rhombohedral TlZnGaO4 [R3m, #160] by DFT-r2SCAN => weight fraction released as O2 in the first step 3.0 %
rhombohedral Ca3WO6 [R-3, #148], element: Ca by r2SCAN+U => average binding energy of interstitial Ca 1.18 eV atom⁻¹, V_avg for Ca intercalation 0.59 V, ΔV/V_0 on Ca insertion 10.9 %, decomposition energy after filling with calcium (negative if stable) 162 meV per atom